Calculated properties

Q: What does HSEsol give for Hg$_{2}$ZnSTe$_{2}$(100) surface (I$\bar{4}$m2) (8.7 Å thin film)?
A: The computed band gap is 1.28 eV.

Q: What does r2SCAN meta-GGA give for a Mg substitutional on Sc (Mg$_{Sc}$) in ScZr$_{3}$Ru$_{4}$ (R$\bar{3}$m) (on 1 of 4 sublattice sites)?
A: The substitution energy is 1.14 eV.